First-principles data

Crystal  Symmetry  System  Theory  Result
TiGeTe₆  C2/m  neutral vacant Ge site, Ge-rich limit  r2SCAN+rVV10  change in net magnetic moment 0.0 μ_B
Mo₂Sr₅N₇  P-1  interstitial H  DD-RSH-CAM  transition level ε(+/-) measured from the VBM 1.43 eV; transition level ε(+/-) measured down from the CBM 1.23 eV